Calculated properties

Formula & Symmetry & System & Method & Calculated minimum direct band gap [eV] \\
\hline
Mg₂ZnO₃ & P-3m1 & -1.6% [0001] uniaxial strain & GW (G₀W₀@PBE) & 5.450 \\
WSSe & - & 2D form & PBEsol+SOC & 1.536 \\
In8Te3Se3S2 & P3m1 & - & PBE+D3(BJ) & 0.177 \\
SrAl₂HfO₆ & P4/mmm & - & DFT (LDA) & 2.710 \\